Calculated properties

- bare Cu(111), reaction [C4H9S]* + Ru(EtCp)(dmpd) → dmpd* + [C4H9S]Ru(EtCp) (Ru(EtCp)(dmpd) = (2,4-dimethylpentadienyl)(ethylcyclopentadienyl)ruthenium) at a full inhibitor layer of butanethiol (bound by BuSH → C4H9S* + ½ H2; 6.1 per nm²), 1.48 nm² cell: rev-vdW-DF2//r2SCAN+rVV10 (remark: not checked against measurements; a surface atom is drawn up, over an unknown barrier; an inhibitor lifts off the surface, over an unknown barrier; from a constrained structure, not a true saddle; its electronic state is in doubt) transition-state level, with the zero of energy at the separated reactants 4.36 eV, activation energy from the adsorbed state 4.76 eV
- amorphous HfO2 with 6.7 OH per 100 Å² of surface, reaction O-H* + HfCp(OMe)3 → O-Hf(C5H5)(OMe)2* + MeOH (HfCp(OMe)3 = (cyclopentadienyl)trimethoxohafnium) at a full inhibitor layer of butanethiol (bound by BuSH + OH* → C4H9S* + H2O; 3.3 per nm²), 1.19 nm² cell: ωB97M-V//r2SCAN+rVV10 (remark: not checked against measurements; a surface atom is drawn up, over an unknown barrier; an unconfirmed saddle; one patch of a glass that a learned potential made) transition-state level, with the zero of energy at the separated reactants 0.33 eV, activation energy from the adsorbed state 1.16 eV, TS energy on the inhibited surface relative to that on the uninhibited surface, each at its best site 2.38 eV
- pristine TiN(100), reaction Ru(tmm)(CO)3 → Ru(tmm)(CO)2* + CO* (Ru(tmm)(CO)3 = tricarbonyl(trimethylenemethane)ruthenium) at a full inhibitor layer of phenol (bound by phenol → C6H5O* + ½ H2; 5.6 per nm²), less one molecule per cell,, 1.78 nm² cell: optB88-vdW//r2SCAN+rVV10 (remark: not checked against measurements; from a constrained structure, not a true saddle) transition-state level, with the zero of energy at the separated reactants 3.69 eV, activation energy from the adsorbed state 4.60 eV, TS energy on the inhibited surface relative to that on the uninhibited surface, each at its best site 4.27 eV
- bare W(110) slab, reaction AlMe2(OiPr) → AlMe(OiPr)* + Me* (AlMe2(OiPr) = isopropoxodimethylaluminium) at a full inhibitor layer of butanethiol (bound by BuSH → C4H9S* + ½ H2; 6.1 per nm²), 1.48 nm² cell: optB88-vdW//r2SCAN+rVV10 (remark: not checked against measurements; a higher saddle may lie on the way; from a constrained structure, not a true saddle; the inhibitors move aside, over an unknown barrier) transition-state level, with the zero of energy at the separated reactants 3.23 eV, activation energy from the adsorbed state 3.74 eV, TS energy on the inhibited surface relative to that on the uninhibited surface, each at its best site 5.76 eV
- bare Ru(0001) slab, reaction Ru(tmm)(CO)3 → Ru(tmm)(CO)2* + CO* (Ru(tmm)(CO)3 = tricarbonyl(trimethylenemethane)ruthenium) at a full inhibitor layer of pinacolborane (bound by HBpin → BC6H12O2* + ½ H2; 2.5 per nm²), less one molecule per cell,, 1.57 nm² cell: rev-vdW-DF2//r2SCAN+rVV10 (remark: not checked against measurements; from a constrained structure, not a true saddle) transition-state level, with the zero of energy at the separated reactants -3.48 eV, activation energy from the adsorbed state -0.04 eV, TS energy on the inhibited surface relative to that on the uninhibited surface, each at its best site -0.14 eV
- amorphous SiO2 with 4.1 OH per 100 Å² of surface, reaction O-[C3H9Si]* + LaCp3 → O-La(C5H5)2* + [C3H9Si]C5H5 (LaCp3 = tris(cyclopentadienyl)lanthanum) at a full inhibitor layer of (dimethylamino)trimethylsilane (bound by SiMe3(NMe2) + H* → SiC3H9* + C2H7N; 2.8 per nm²), less one molecule per cell,, 1.45 nm² cell: r2SCAN+rVV10 (remark: not checked against measurements; one patch of a glass that a learned potential made; the slab has a lower form) transition-state level, with the zero of energy at the separated reactants 2.14 eV, activation energy from the adsorbed state 3.16 eV, energy change of reaction from isolated reactants to adsorbed products 0.75 eV, overall energy change of reaction from isolated reactants to isolated products 0.61 eV
- Co native oxide surface model: wurtzite CoO(0001), 5.7 OH/nm², all bridging, reaction O-H* + MoO2Cl2 → O-MoO2Cl* + HCl at a full inhibitor layer of aniline (bound by aniline + OH* → C6H6N* + H2O; 3.6 per nm²), less one molecule per cell,, 1.40 nm² cell: HSE06-D3(BJ)//r2SCAN+rVV10 (remark: not checked against measurements; the reference layer relaxed to a lower form) transition-state level, with the zero of energy at the separated reactants -0.90 eV, activation energy from the adsorbed state 1.27 eV, TS energy on the inhibited surface relative to that on the uninhibited surface, each at its best site 0.62 eV, energy change of reaction from isolated reactants to adsorbed products -1.24 eV, overall energy change of reaction from isolated reactants to isolated products -0.80 eV